{"compound": "rhombohedral BiBe31InTe31", "space_group": "No. 160", "method": "r²SCAN", "energy of formation [eV per atom]": -0.43}
{"compound": "cubic BaLaAlTiO6", "space_group": "No. 216", "method": "HSE", "net moment [μB per atom]": 0.00}
{"compound": "SrBeSi", "space_group": "P63/mmc", "system": "(10-13) surface", "method": "r²SCAN", "work function [eV]": 2.73}
{"compound": "Mn40Fe15Be", "space_group": "P1", "method": "r²SCAN", "shear modulus [GPa]": 54, "Young's modulus [GPa]": 134}
{"compound": "Pt10Au3Zn3", "space_group": "C2/m", "method": "r²SCAN", "energy of formation [eV per atom]": -0.25}
{"compound": "hexagonal Fe2P", "space_group": "No. 189", "method": "r²SCAN", "density [g/cm³]": 7.21, "energy above competing phases [meV/atom]": 19, "cohesive energy [eV/atom]": 4.54, "states at Fermi level [per eV per atom]": 0.44, "measured": "density 6.9 g/cm³ (hexagonal, theoretical density)"}
{"compound": "TlNbV2O8", "space_group": "Pbcm", "method": "r²SCAN", "shear modulus [GPa]": 10, "Young's modulus [GPa]": 25}
{"compound": "orthorhombic Ta2FeIrGeSb", "space_group": "No. 31", "method": "HSE", "calculated least direct gap [eV]": 1.84}
{"compound": "monoclinic KRhP2O7", "space_group": "No. 14", "method": "r²SCAN+rVV10", "energy of formation [eV per atom]": -2.12}
{"compound": "tetragonal V3WRe4OsAl", "space_group": "No. 139", "system": "(107) facet", "method": "r²SCAN", "surface energy [J/m²]": 3.61}
{"compound": "tetragonal TiAl2Ge", "space_group": "No. 139", "method": "r²SCAN", "energy of formation [eV per atom]": -0.38}
{"compound": "ScIn3O6", "space_group": "Ia-3", "method": "r²SCAN", "net moment [μB per atom]": 0.00}
{"compound": "tetragonal Sr5Rh2Bi", "space_group": "No. 140", "method": "r²SCAN", "volume [Å³ per atom]": 32.5}
{"compound": "monoclinic HfMo7N12", "space_group": "No. 8", "system": "(023) facet", "method": "r²SCAN", "surface energy [J/m²]": 1.81}
{"compound": "orthorhombic CoPd2", "space_group": "No. 71", "system": "double counting: fixed, kelvin: 600", "method": "r²SCAN+DMFT at 600 K with a fixed double counting, paramagnetic", "paramagnet's gap by DMFT [eV]": 0.0, "paramagnet's largest lasting local moment along one axis by DMFT [μB]": 1.80, "largest instantaneous local moment along one axis by DMFT [μB]": 1.97}
{"compound": "tetragonal MgVSiO4", "space_group": "No. 91", "method": "r²SCAN+U", "bulk modulus [GPa]": 196}
{"compound": "trigonal K2Pb2Si2O7", "space_group": "No. 164", "method": "r²SCAN", "net moment [μB per atom]": 0.00}
{"compound": "rhombohedral Ni5Pt3O12", "space_group": "No. 161", "method": "r²SCAN", "remark": "the magnetic order is undecided", "largest atomic moment [μB]": 1.51, "magnetisation [T]": 0.46, "size of the spin polarisation at Fermi level [%]": 100, "lead of parallel spins over the best other order [meV per magnetic atom]": 2}
{"compound": "CsK2Sb", "space_group": "F-43m", "method": "HSE06+D3", "net moment [μB per atom]": 0.00}
{"compound": "trigonal ZnGa11N12", "space_group": "No. 157", "system": "(0001) facet", "method": "r²SCAN", "surface energy [J/m²]": 2.32}
{"compound": "orthorhombic MgAlSbTe", "space_group": "No. 29", "method": "HSE", "calculated band gap [eV]": 2.44}
{"compound": "trigonal Y2Ni", "space_group": "No. 156", "system": "(01-11) facet, spin-restricted", "method": "GGA-PBEsol", "surface energy [J/m²]": 1.11}
{"compound": "orthorhombic Tm3B5O12", "space_group": "No. 53", "method": "r²SCAN", "shear modulus [GPa]": 125, "Young's modulus [GPa]": 314}
{"compound": "ZnBe2Se3", "space_group": "Imm2", "method": "r²SCAN+rVV10", "shear modulus [GPa]": 46, "Young's modulus [GPa]": 114}
{"compound": "orthorhombic LiRhAl2", "space_group": "No. 67", "system": "(110) facet", "method": "GGA-PBEsol", "work function [eV]": 3.56}
{"compound": "CoIn2", "space_group": "Fddd", "method": "r²SCAN", "remark": "the magnetic order is undecided", "largest atomic moment [μB]": 1.52, "magnetisation [T]": 0.00, "size of the spin polarisation at Fermi level [%]": 0.00, "lead of parallel spins over the best other order [meV per magnetic atom]": -9}
{"compound": "trigonal Th5Be4Ga2Ge2Si3", "space_group": "No. 156", "method": "r²SCAN", "shear modulus [GPa]": 73, "Young's modulus [GPa]": 178}
{"compound": "orthorhombic La8YRu27Si17C", "space_group": "No. 38", "system": "spin-restricted", "method": "r²SCAN", "energy of formation [eV per atom]": -0.64}
{"compound": "L12 ScGa3", "space_group": "Pm-3m", "method": "BEEF-vdW", "energy of formation [eV per atom]": -0.47}
{"compound": "hexagonal Y5Si3", "space_group": "No. 193", "system": "(0001) facet", "method": "r²SCAN", "remark": "on (0001), next to Si and Y", "energy of H2's fragments side by side in r2SCAN [eV]": -1.14}
{"compound": "monoclinic AgHgVO4", "space_group": "No. 15", "system": "(13-1) facet", "method": "r²SCAN", "surface energy [J/m²]": 0.50}
{"compound": "MgBeInAsTe2", "space_group": "P63mc", "method": "r²SCAN+rVV10", "density [g/cm³]": 4.80, "energy above competing phases [meV/atom]": 54, "cohesive energy [eV/atom]": 3.30}